InGaZnO4 (amorphous, low density, 5.24 g/cm³), Ga atom (with a share of the trapped electrons; neighbours O at 1.93, 2.02 and 2.05 Å; nearest metal Zn at 2.47 Å; 1.67 Å from the defect) at an O vacancy holding one H (charge -1; as H on metal; the missing O was bonded to 2 Ga and 1 Zn; nearest metals Zn at 1.5 Å, Ga at 1.7 Å, Ga at 2.1 Å, In at 3.3 Å and In at 3.8 Å)
functional: r2SCAN meta-GGA
remark: not checked against measurements; a learned potential made the glass; metals trap two of the electrons, and in HSE06 such forms are almost never as stable as charge +1; without the cell's charged background, about 0.2 eV higher per unit of positive charge; with the core hole its sign may differ
initial-state Ga 1s binding-energy shift (relative to its element's mean in the defect-free film): 0.00 eV
initial-state Ga 1s binding-energy shift (relative to the same atom without the defect): -0.46 eV